Simulation summary

With ωB97M-V/SMD//B3LYP-D4, we obtain for the second transition state in the aqueous cleavage of the Hf-O bond of Hf(OH)3-OHf(OH)3 (a cluster model of HfO2) by Cl⁻ (3 further explicit waters, etchant at 1 mol/L, a path on which the metal first binds the new group; at this point: Hf-O breaks) a WBI of the Hf–O bond to the leaving group of 0.06, an IAO charge on the central Hf atom of 1.68 e and an intrinsic atomic orbital (IAO) charge of the departing oxygen of -0.88 e. Calculations on the second transition state in the aqueous cleavage of the Hf-O bond of Hf(OH)3-OZr(OH)3 (a cluster model of doped or mixed HfO2) by H3PO4 (3 further explicit waters, etchant at 1 mol/L, a path on which the metal first binds the new group; at this point: H transfer) with ωB97M-V/SMD//B3LYP-D4 yield a WBI of the Hf–O bond to the leaving group of 0.49, an IAO charge on the central Hf atom of 1.72 e and an intrinsic atomic orbital (IAO) charge of the departing oxygen of -0.85 e. With ωB97M-V/SMD//B3LYP-D4, we obtain for the first transition state in the aqueous cleavage of the Hf-O bond of Hf(OH)3-OY(OH)2(H2O) (a cluster model of doped or mixed HfO2) by HF with H3O⁺ (3 further explicit waters, etchant at 1 mol/L, its parts already together, a path on which the metal first binds the new group; at this point: Hf-F forms) a WBI of the Hf–O bond to the leaving group of 0.59, an IAO charge on the central Hf atom of 1.82 e, an intrinsic atomic orbital (IAO) charge of the departing oxygen of -0.81 e and a Wiberg bond order (WBO) of the forming hafnium–fluorine bond of 0.07. Calculations on the second intermediate in the aqueous cleavage of the Hf-O bond of Hf(OH)3-OZr(OH)3 (a cluster model of doped or mixed HfO2) by H2O2 (keeping its O-O bond) (3 further explicit waters, etchant at 1 mol/L, a path on which the metal first binds the new group; at this point: with the bond whole and a new group other than water on the metal) with ωB97M-V/SMD//B3LYP-D4 yield a WBI of the Hf–O bond to the leaving group of 0.45, an IAO charge on the central Hf atom of 1.71 e and an intrinsic atomic orbital (IAO) charge of the departing oxygen of -0.83 e. Calculations on the second intermediate (Int2) for H2PO4⁻ attack on Hf(OH)3-OHf(OH)3 (a cluster representing HfO2) leading to Hf–O bond rupture in water (3 further explicit waters, etchant at 1 mol/L, a path on which the metal first binds the new group; at this point: with the bond whole and a new group other than water on the metal) with ωB97M-V/SMD//B3LYP-D4 yield a WBI of the Hf–O bond to the leaving group of 0.85, an IAO charge on the central Hf atom of 1.67 e and an intrinsic atomic orbital (IAO) charge of the departing oxygen of -0.85 e. Calculations on the transition state in the aqueous cleavage of the Hf-O bond of Hf(OH)3-OTi(OH)3 (a cluster model of doped or mixed HfO2) by acid hydrolysis with H3O⁺ (3 further explicit waters, etchant at 1 mol/L, hydrolysis; at this point: Hf-O breaks) with ωB97M-V/SMD//B3LYP-D4 yield a WBI of the Hf–O bond to the leaving group of 0.06, an IAO charge on the central Hf atom of 1.84 e and an intrinsic atomic orbital (IAO) charge of the departing oxygen of -0.76 e. With ωB97M-V/SMD//B3LYP-D4, we obtain for the third transition state in the aqueous cleavage of the Hf-O bond of Hf(OH)3-OHf(OH)3 (a cluster model of HfO2) by F⁻ (1 further explicit water, etchant at 1 mol/L, a path on which the metal first binds the new group; at this point: Hf-O breaks) a WBI of the Hf–O bond to the leaving group of 0.11, an IAO charge on the central Hf atom of 1.76 e and an intrinsic atomic orbital (IAO) charge of the departing oxygen of -0.85 e. Calculations on the second transition state in the aqueous cleavage of the Hf-O bond of Hf(OH)3-OAl(OH)2(H2O) (a cluster model of doped or mixed HfO2) by HF with H3O⁺ (3 further explicit waters, etchant at 1 mol/L, its parts already together, a path on which the metal first binds the new group; at this point: Hf-O breaks) with ωB97M-V/SMD//B3LYP-D4 yield a WBI of the Hf–O bond to the leaving group of 0.10, an IAO charge on the central Hf atom of 1.85 e and an intrinsic atomic orbital (IAO) charge of the departing oxygen of -0.90 e.